DFT results

Crystal & Symmetry & Method & Remark & Result \\
\hline
In$_4$B$_3$P$_7$ & Cm & HSE & doubtful: the step to a band edge, which was taken from another method's bands, may not hold here & calculated smallest direct gap 0.860 eV \\
Ta$_3$Ti & Cmmm & GGA-PBE & - & density 13.60 g/cm³; mean distance to the nearest neighbour 2.852 Å; lattice constant a 3.319 Å; lattice constant b 4.654 Å; lattice constant c 9.339 Å; mean distance from the Ti site to its 8 nearest neighbours 2.854 Å \\